Simulation summary

At the DFT (r2SCAN) level, a Pb-for-In substitution (Pb_In) in AgCd2InSe4 in I-42m (sublattice concentration 1/4) shows a lattice parameter a of 6.159 Å, a lattice parameter c of 12.17 Å, a doped-site bond distance d_avg, averaged over the 4 nearest neighbours of 2.798 Å and a per-atom volume change ΔV/V0 of 1.369 %.
According to DFT (r2SCAN), the (100) surface of LaBiTe in Pnma (4.0 Å film) has a mean NN distance of 3.296 Å, a slab thickness d between the centres of the outermost atoms of 2.703 Å and a shortest interatomic distance d_min of 3.249 Å.
According to DFT (r2SCAN), the (11-20) surface of LuAgTe2 in P-3m1 (10.6 Å film) has an E_vac − E_CBM of 4.06 eV.
According to DFT (r2SCAN), the (100) surface of CdSn4Se5 in I4/m (14.0 Å film) has an ionization energy of 4.33 eV.
According to PET-OMat-S (machine-learned potential), CaAu2In2 in I4/mmm has a ΔEf of -0.50 eV/atom.
According to hybrid DFT (HSE06), a (11-20) slab of CdAlAsSe in R3m (4.1 Å thick film) has an E_surf of 0.40 J/m².
According to BEEF-vdW, a Cr-for-Ge substitution (Cr_Ge) in chalcopyrite zinc germanium arsenide in I-42d (sublattice concentration 1/8) (remark: doubtful: it includes the strain energy of another functional's geometry) has a substitutional energy of 0.95 eV.
According to MACE-MPA-0 (machine-learned potential), CoRu3Ag6Cu6 in Pm has a K0 of 128 GPa.